Simulation summary

We ran RPBE on rescaled r²SCAN geometries on an isolated [0001] wire in vacuum, 0.87 nm in diameter, of tantalum disilicide in P6222 (wire stoichiometry Ta9Si18, 27 atoms in the 1D unit cell) (remark: not checked against measurements; partly reconstructed from the ideal cut) and found that its excess energy over the bulk crystal (0 K) is 0.843 eV/atom and its excess energy per nominal surface area (0 K) is 2.00 J/m².
When Ga-site Nb in wurtzite gallium mononitride in P63mc (lowest-energy structure taken separately for each charge) is calculated with DD-r²SCAN (remark: not checked against measurements), the relaxation volume (charge 0) is 7.0 Å³, the slope of the formation energy with tensile biaxial strain in the (001) plane (charge 0) is -196 meV/% and the slope of the formation energy with tensile strain under uniaxial stress along [100] (charge 0) is -66 meV/%.
We ran LAK on r²SCAN geometries on an O atom (bonded to 1 Ga and 3 Zn; 3.87 Å from the defect) at an O vacancy with one H 2.8 Å away (charge -1; as H on metal; the missing O was bonded to 1 Ga and 2 Zn; the metals nearest to the vacant site are Zn at 1.5 Å, Ga at 1.6 Å, Zn at 1.9 Å, Zn at 3.2 Å and Zn at 3.5 Å) in amorphous Ga-Zn oxide (Ga:Zn = 1:5) (remark: such values missed their lab check; a learned potential made the glass; metals trap two of the electrons, and in HSE06 such forms are almost never as stable as charge +1) and found that its quadrupole coupling C_Q of ¹⁷O is 2.45 MHz.
We ran LAK on r²SCAN geometries on an O atom (bonded to 1 Ga and 3 Zn; 3.74 Å from the defect) at interstitial H (charge -1; as a hydroxyl; nearest metals Zn at 2.4 Å, Zn at 2.5 Å, Ga at 2.6 Å, Ga at 2.7 Å and Zn at 2.7 Å) in gallium zinc oxide (amorphous, 1 Ga per 1 Zn) (remark: such values missed their lab check; a learned potential made the glass; metals trap two of the electrons; includes a lasting rearrangement of the glass; the sign means little, as η is near 1) and found that its quadrupole coupling C_Q of ¹⁷O is -2.35 MHz.
We ran r²SCAN+rVV10 on an O atom (in C6H14O3V; bonded to C and V; one of 2 alike) of the adsorbed product of the step Si-H* + VO(OiPr)3 → Si-VO(OiPr)2* + iPrOH on H-covered Si(100)-p(2×1) with all dimers doubly occupied (one H per dimer Si) (0.85 nm⁻² coverage) (remark: the product may have lower forms) and found that its bond length O-C is 1.43 Å, its bond length O-V is 1.75 Å and its height above the adsorbate-free surface's top heavy atom is 2.8 Å.
When Cr in solid solution in Al3Ru2 in I4/mmm (rich limits from the elemental reference phases or the onset of spontaneous vacancy formation, neglecting secondary compound phases) is calculated with PBEsol on r²SCAN geometries (remark: the same calculation in r2SCAN missed its lab check; this route is in doubt), the equilibrium activation energy of diffusion by Ru vacancies, from its most stable site (Ru-rich) is 6.50 eV, the equilibrium activation energy of diffusion by Al vacancies, from its most stable site (Ru-rich) is 2.63 eV, the equilibrium activation energy of diffusion by Ru vacancies, from its most stable site (Al-rich) is 3.83 eV and the equilibrium activation energy of diffusion by Al vacancies, from its most stable site (Al-rich) is 5.55 eV.
When a Ga atom (with a share of the trapped electrons; neighbours O at 1.90, 1.92 and 1.94 Å; nearest metal In at 2.65 Å; 1.74 Å from the defect) at an O vacancy with one H 3.2 Å away (charge -1; as H on metal; the missing O was bonded to 1 In and 2 Ga; the metals nearest to the vacant site are In at 1.7 Å, Ga at 1.7 Å, Ga at 2.2 Å, Ga at 2.6 Å and Ga at 3.5 Å) in amorphous In-Ga oxide (In:Ga = 1:1) is calculated with HSE06 ΔSCF on r²SCAN geometries (remark: not checked against measurements; a learned potential made the glass; metals trap two of the electrons, and in HSE06 such forms are almost never as stable as charge +1; includes a lasting rearrangement of the glass; without the cell's charged background, about 0.2 eV higher per unit of positive charge), the core-level Ga 2p binding-energy shift (relative to its element's mean in the defect-free film) is -0.55 eV.
When Mo on In's site next to interstitial H in bixbyite In2O3 in Ia-3 (on the In site with 6 O neighbours at a mean 2.19 Å, net spin 1 μB at charge +3 and 2 μB at charge +2) is calculated with HSE06 (remark: the pair isn't bound at some charges; from an extrapolated curve; such barriers missed their lab check, and real ones can be far lower), the classical capture barrier from the configuration-coordinate curves (electron capture at charge +3) is 0.05 eV and the Marcus capture barrier (electron capture at charge +3) is 0.05 eV.
When cubic SrTiO3 (Pm-3m) with Ce at 6.25% of the Sr positions and a dopant density of 1.0 × 10²¹ /cm³ (neutral dopants arranged periodically, fixed undoped r2SCAN cell, without spin-orbit interaction) is calculated with LAK on r²SCAN geometries (remark: not checked against measurements; forms that distort the whole host were lower), the magnetic moment per dopant is 0.95 μB, the magnetic moment on Ce is 0.98 μB and the magnetic moment on Ce's neighbors is -0.01 μB.
When a Zn atom (with a share of the trapped electrons; neighbours O at 1.97, 2.00 and 2.09 Å; nearest metal Zn at 2.57 Å; 1.78 Å from the defect) at an O vacancy (charge 0; the missing O was bonded to 1 In and 3 Zn; nearest metals Zn at 1.6 Å, Zn at 1.8 Å, Zn at 1.8 Å, In at 2.6 Å and Zn at 3.1 Å) in indium zinc oxide (amorphous, 1 In per 3 Zn) is calculated with r2SCAN (remark: such values missed their lab check; a learned potential made the glass), the quadrupole coupling C_Q of ⁶⁷Zn is 12.7 MHz and the field-gradient asymmetry η is 0.43.
We ran r2SCAN on Zn-site Au in zinc blende ZnS in F-43m (net magnetization 1 μB (q = 0), 0 μB (q = -1)) (remark: such values missed their lab check) and found that its relaxation energy (charge 0, from the geometry of charge -1) is 0.23 eV, its Huang Rhys factor (charge 0, from the geometry of charge -1) is 22, its effective phonon energy (charge 0, along the 0/-1 configuration coordinate) is 7 meV, its relaxation energy (charge -1, from the geometry of charge 0) is 0.26 eV, its Huang Rhys factor (charge -1, from the geometry of charge 0) is 25 and its effective phonon energy (charge -1, along the 0/-1 configuration coordinate) is 8 meV.
We ran HSE06 on r²SCAN geometries on an In atom (bonded to 6 O at 2.11 to 2.51 Å) in indium zinc oxide (amorphous, 2 In per 1 Zn) (pristine, quenched model 7) (remark: such values missed their lab check, which had only other elements; a learned potential made the glass; the sign means little, as η is near 1) and found that its quadrupole coupling C_Q of ¹¹⁵In is 158 MHz.
We ran rev-vdW-DF2 on the band of the C-H stretch of CH3 bonded to N (the lower in wavenumber of 2 such; 3 modes per cell) at the reacting site after the step Hf(NMe2)4 → Hf(NMe2)3* + NMe2* on bare Ir(111) (1.0 nm² cell) (remark: the product may have lower forms) and found that its mean length of the stretching bonds is 1.112 Å.
We ran r2SCAN on ZnTe:Sb (F-43m, N_Sb = 5.6×10²⁰ cm⁻³, 3.12% of Te sites) (neutral dopants in a periodic supercell, lattice constants fixed at the undoped r2SCAN+rVV10 values, without SOC) (remark: the same calculation in HSE06 missed its lab check) and found that its calculated change in the band gap (undoped host with as many holes in jellium) is 0.010 eV, its rise of the absorption edge (undoped host with as many holes in jellium) is 0.300 eV, its optical effective mass (undoped host with as many holes in jellium) is 0.525 m_e and its unscreened plasma energy (undoped host with as many holes in jellium) is 1.21 eV.
When adsorbed Pd cluster of size n = 2 on Rh(111) (lowest total energy among the structures sampled, no cluster-surface reaction) is calculated with RPBE (remark: the same calculation in r2SCAN+rVV10 missed its lab check), the binding energy per atom against isolated adatoms (positive if bound) is 0.10 eV, the energy to detach one atom as an isolated adatom is 0.20 eV and the binding energy per atom against free atoms (positive if bound) is 2.79 eV.
When an O atom (bonded to 3 In and 1 Ga; 2.39 Å from the defect) at an O vacancy (charge +2; the missing O was bonded to 2 In and 1 Ga; nearest metals Ga at 1.9 Å, In at 2.5 Å, In at 2.8 Å, In at 3.2 Å and In at 3.6 Å) in indium gallium oxide (amorphous, 2 In per 1 Ga) is calculated with r2SCAN (remark: such values missed their lab check; a learned potential made the glass; includes a lasting rearrangement of the glass), the quadrupole coupling C_Q of ¹⁷O is -3.41 MHz and the field-gradient asymmetry η is 0.71.
We ran RPBE//r²SCAN+rVV10 on the reaction O(surface) + Br2(g) → 2 Br(surface) + 1/2 O2(g) on initially bare wurtzite ZnO(10-10), after replacing 3.0 O per nm² by 2 Br each (1.34 nm² cell) (remark: not checked against measurements; a rebuilt layer, which a real surface needn't reach) and found that its mean reaction energy (from zero up to this coverage) is -0.67 eV.
When a Zn atom (neighbours O at 1.94, 1.95 and 1.95 Å; H at 1.65 Å; nearest metal Zn at 2.85 Å; 1.65 Å from the defect) at an O vacancy holding two H (charge 0; as two H on metals; the missing O was bonded to 2 In and 2 Zn; nearest metals Zn at 2.1 Å, Zn at 2.1 Å, In at 2.2 Å, In at 2.8 Å and Zn at 3.2 Å) in indium zinc oxide (amorphous, 1 In per 5 Zn) is calculated with HSE06 ΔSCF on r²SCAN geometries (remark: not checked against measurements; a learned potential made the glass), the core-level Zn 2p binding-energy shift (relative to its element's mean in the defect-free film) is -0.11 eV.
When the etch step *GaCl2 + HCl(g) → *GaCl2-Cl + H (on 1 As), where Cl is shared with Ga (HCl splitting its H-Cl bond; once the site has reacted with 2 HCl) on adsorbate-free GaAs(110) (A_cell = 1.35 nm²) is calculated with r²SCAN+rVV10 (remark: not checked against measurements; the molecule first splits at other atoms), the activation barrier (from an intermediate) is 1.07 eV, the transition-state energy (relative to the separated reactants) is -0.11 eV and the reverse barrier (from an intermediate) is 1.45 eV.
We ran transition-state theory on RPBE-D3(0) on r²SCAN+rVV10 geometries on single Ar atom on free-standing 1H-MoS2 (monolayer), two S vacancies, one per face, at the shortest possible distance (remark: not checked against measurements; bonds of the sheet break open; new bonds form within the sheet; rough, by a factor of ten or more; no tunnelling) and found that its log10 of the rate of crossing the barrier through the sheet in s⁻¹ (per opening, from the gas at 1 bar, 25 °C) is -108.9 and its log10 of the rate of crossing the barrier through the sheet in s⁻¹ (per opening, from the gas at 1 bar, 400 °C) is -45.0.
We ran PBEsol on rescaled r²SCAN geometries on an unsupported 0.65-nm-thick nanosheet with (0001) faces, made of osmium in P63/mmc (thickness: 3 atomic layers, top-side adsorbate: ordered H at 7.7 atoms/nm², temperature: 300 K, transport direction: [11-20]) (remark: not checked against measurements) and found that its ballistic conductance per width (Fermi level shifted by -0.2 eV) is 8.94 G₀/nm, its ballistic conductance per width (Fermi level shifted by -0.1 eV) is 9.77 G₀/nm, its ballistic conductance per width (Fermi level shifted by +0.1 eV) is 10.6 G₀/nm and its ballistic conductance per width (Fermi level shifted by +0.2 eV) is 11.1 G₀/nm.
We ran optB88-vdW//rev-vdW-DF2 on Ni(CH2CHCH2) on Si-terminated NiSi2(111) with 15.6 Ni atoms per nm² preadsorbed (slab cell with a surface area of 1.15 nm²) (remark: the same calculation in rev-vdW-DF2 missed its lab check on clean surfaces) and found that its formation energy (against Ni(s), CH4(g) and H2(g)) is 2.41 eV and its change in adsorption energy from the clean surface (positive if weaker) is 0.75 eV.
When a single Mo adatom on graphene under 3% of biaxial tension is calculated with r²SCAN+rVV10 (remark: functionals disagree on its spin), the distance to the nearest C atom (at its lowest site) is 2.44 Å, the height above the clean surface's outermost atom (at its lowest site) is 2.37 Å, the Bader charge (at its lowest site) is 0.42 e and the magnitude of its Hirshfeld spin moment (at its lowest site) is 5.06 μB.
When the surface reaction TaI2_ad → TaI_ad + I_ad on Al-terminated Al3Ta(110) in the presence of 9.3 coadsorbed C per nm² (slab cell with a surface area of 1.4 nm²) is calculated with optB88-vdW//rev-vdW-DF2 (remark: the same calculation in rev-vdW-DF2 missed its lab check on clean surfaces' barriers; the surface itself rearranges; the layer rearranges into a lower form than its reference; the layer has a lower arrangement that the search missed; counts from the reactant's rearranged layer; the top may be too high, as its layer is in a higher form than the reactant's; the search may have missed a lower arrangement of the layer; may include a further rebuilding of the surface), the reverse activation barrier from the separately adsorbed products is 1.13 eV.
When a free-standing (111) slab of polar orthorhombic (Pca21) HfO2 with 6 cation layers (polar axis c, with 1 × (OH⁻ added on the positive face and H⁺ added on the negative face), doped with 1 Al for Hf and 1 interstitial H per 45 Å² cell, dopants in the middle layers) is calculated with PBEsol on r²SCAN+rVV10 geometries (remark: not checked against measurements), the solution energy (taking up corundum and H2O and giving off monoclinic HfO2) is 0.943 eV per Al.
We ran r²SCAN+rVV10 on one Ne atom in amorphous GeSe2 (at one cell's bottleneck, centred 2.62 Å from the nearest atom of the undisturbed glass, closest contact Ne to Se 2.84 Å) (remark: not checked against measurements; a learned potential made the glass) and found that its barrier to permeation (highest point of the easiest path through the glass, relative to the free gas) is 0.31 eV, its barrier to diffusion (highest point of the easiest path through the glass, relative to the lowest site) is 0.44 eV and its zero-point correction to the barrier to permeation is 0.02 eV.
We ran HSE06 on F on O's site next to P on Si's site in Si2N2O in Cmc21 (charge +1, spin 1/2, about C1 symmetry, nucleus: O with 2 Si at 1.61 to 1.63 Å, 2.98 Å from the atom with the most spin) and found that its net p spin on the atom (in its PAW sphere) is 0.011 electrons.
When the polar Pca2₁ phase of HfO2 with 6.25 cat.% La and 6.25 cat.% Ta (coherent with the (001) plane of the polar phase at 0% biaxial strain, in its own most stable orientation, one SQS supercell (Hf28La2Ta2O64)) is calculated with HSE06 on r²SCAN+rVV10 geometries (remark: not checked against measurements), the energy relative to the polar Pca21 film is 0.0 meV per formula unit.
When Al-site Cu in Al4Sb3As in P-43m (ordered alloy) is calculated with DD-RSH-CAM (remark: this method missed its lab check on levels), the zero phonon line (electron capture at charge -1) is 0.63 eV, the relaxation energy (electron capture at charge -1) is 0.15 eV, the mean phonon energy (electron capture at charge -1) is 28 meV, the lower bound on the Huang Rhys factor (electron capture at charge -1) is 5.4, the classical barrier to nonradiative capture (electron capture at charge -1) is 0.39 eV and the emission peak if radiative (electron capture at charge -1) is 0.48 eV.
We ran r2SCAN on the complex formed by La-site Al and La-site Hf in hexagonal lanthanum sesquioxide (charge -1, C1 symmetry, local vibrational mode: the 2nd highest of 4 found about its light atoms) (remark: its lab check passed, but had no case like this) and found that its harmonic wavenumber is 688 cm-1.
When interstitial O near the interface of Al2SiO5 on GaN(0001) (1.3 Å into the GaN from interface 2, the N face, (000-1), of GaN against Al2SiO5, bonded to 4 Ga at charge +2, bonded to 3 Ga at charge -2) is calculated with TASK (remark: one site in one model; a metastable level in HSE06; includes a wider rearrangement of the stack; the same calculation in HSE06 missed its lab check), the transition level above valence band of GaN (0/-1) is 2.34 eV and the transition level above valence band of GaN (-1/-2) is 1.91 eV.
When an In atom (bonded to 6 O; 2.58 Å from the defect) at interstitial H (charge -1; as a hydroxyl; nearest metals Ga at 2.5 Å, In at 2.6 Å, In at 2.6 Å, Ga at 2.6 Å and In at 3.1 Å) in amorphous In-Ga-Zn oxide (In:Ga:Zn = 3:1:1) is calculated with HSE06 on r²SCAN geometries (remark: such values missed their lab check, which had only other elements; a learned potential made the glass; metals trap two of the electrons, and in HSE06 such forms are almost never as stable as charge +1), the quadrupole coupling C_Q of ¹¹⁵In is -225 MHz.